Computed values

Formula, Symmetry, System, Theory, Remark, Density of states within about 0.4 eV of the Fermi level [states/eV per atom]
BaPtSi3, I4mm, "substitutional rubidium on the barium site, 1/5 substitution", DFT (LDA), -, 0.334
AuAg, R-3m, "neutral silver-on-gold antisite, simulation box of 32 atoms", DFT-PBEsol, doubtful, 0.276
SiSn, I-4m2, -, r2SCAN+D3(BJ), -, 0.084
TaTiSi2, R-3m, "neutral O interstitial, 28-atom cell", DFT-PBE, -, 0.521